DFT results

| Crystal | Space group | Method | Result |
|---|---|---|---|
| Bi2PdRuZr2 | I-42d, no. 122 | DFT (r2SCAN) | mean on-site interatomic force constant (IFC) for Zr 150 N/m; mean on-site interatomic force constant (IFC) for Ru 182 N/m; mean on-site interatomic force constant (IFC) for Pd 140 N/m; mean on-site interatomic force constant (IFC) for Bi 164 N/m |
| CrCa3N3 | Cmcm, no. 63 | DFT (r2SCAN) | mean on-site interatomic force constant (IFC) for Ca 118 N/m; mean on-site interatomic force constant (IFC) for Cr 419 N/m; mean on-site interatomic force constant (IFC) for N 184 N/m |
| Sc3GeS2 | Immm, no. 71 | DFT (r2SCAN) | mean on-site interatomic force constant (IFC) for Sc 113 N/m; mean on-site interatomic force constant (IFC) for Ge 172 N/m; mean on-site interatomic force constant (IFC) for S 123 N/m |
| Y2PtN2 | I4/mmm | DFT (r2SCAN) | mean on-site interatomic force constant (IFC) for Y 193 N/m; mean on-site interatomic force constant (IFC) for Pt 164 N/m; mean on-site interatomic force constant (IFC) for N 189 N/m |
| CaTi4O9 | P4/n | DFT (r2SCAN) | mean on-site interatomic force constant (IFC) for Ca 122 N/m; mean on-site interatomic force constant (IFC) for Ti 488 N/m; mean on-site interatomic force constant (IFC) for O 237 N/m |
| BaSiO3 | C2/c, no. 15 | DFT (r2SCAN) | mean on-site interatomic force constant (IFC) for Ba 105 N/m; mean on-site interatomic force constant (IFC) for Si 738 N/m; mean on-site interatomic force constant (IFC) for O 292 N/m |
| In2Se5 | I4/m, no. 87 | r²SCAN+rVV10 | mean on-site interatomic force constant (IFC) for In 131 N/m; mean on-site interatomic force constant (IFC) for Se 100 N/m |
| Sr3Sb2O | Cmcm | r²SCAN+rVV10 | mean on-site interatomic force constant (IFC) for Sr 89 N/m; mean on-site interatomic force constant (IFC) for Sb 56 N/m; mean on-site interatomic force constant (IFC) for O 121 N/m |
| CuCaAs | P63/mmc, no. 194 | DFT (r2SCAN) | mean on-site interatomic force constant (IFC) for Ca 69 N/m; mean on-site interatomic force constant (IFC) for Cu 88 N/m; mean on-site interatomic force constant (IFC) for As 125 N/m |
| Nb7TaLi8O24 | R3, no. 146 | DFT (r2SCAN) | mean on-site interatomic force constant (IFC) for Li 48 N/m; mean on-site interatomic force constant (IFC) for Ta 519 N/m; mean on-site interatomic force constant (IFC) for Nb 509 N/m; mean on-site interatomic force constant (IFC) for O 218 N/m |
| Sr2P2TeO9 | P-1 | DFT (r2SCAN) | mean on-site interatomic force constant (IFC) for Sr 97 N/m; mean on-site interatomic force constant (IFC) for P 1008 N/m; mean on-site interatomic force constant (IFC) for Te 389 N/m; mean on-site interatomic force constant (IFC) for O 310 N/m |
| N2H8S2O8 | P21/c, no. 14 | r²SCAN+rVV10 | mean on-site interatomic force constant (IFC) for N 1066 N/m; mean on-site interatomic force constant (IFC) for H 269 N/m; mean on-site interatomic force constant (IFC) for S 1253 N/m; mean on-site interatomic force constant (IFC) for O 367 N/m |
| chalcopyrite SnCdAs2 | - | r²SCAN+rVV10 | mean on-site interatomic force constant (IFC) for Cd 89 N/m; mean on-site interatomic force constant (IFC) for Sn 163 N/m; mean on-site interatomic force constant (IFC) for As 145 N/m |
| Co3TeO8 | P63mc, no. 186 | r²SCAN+U | mean on-site interatomic force constant (IFC) for Co 497 N/m; mean on-site interatomic force constant (IFC) for Te 620 N/m; mean on-site interatomic force constant (IFC) for O 267 N/m |
| Ti4Cu3CaO12 | Im-3, no. 204 | DFT (r2SCAN) | mean on-site interatomic force constant (IFC) for Ca 98 N/m; mean on-site interatomic force constant (IFC) for Cu 202 N/m; mean on-site interatomic force constant (IFC) for Ti 276 N/m; mean on-site interatomic force constant (IFC) for O 197 N/m |
| GaTlSe2 | I4/mcm, no. 140 | r²SCAN+rVV10 | mean on-site interatomic force constant (IFC) for Tl 29 N/m; mean on-site interatomic force constant (IFC) for Ga 147 N/m; mean on-site interatomic force constant (IFC) for Se 104 N/m |